At the SevenNet-0 (machine-learned potential) level, InGa2AlAs4 (Pmm2) (+2.4% biaxial strain in the (100) plane, other dimensions held) shows an energy relative to the unstrained cell of 10.68 meV/atom and a mean in-plane stress, positive in tension of 2.697 GPa.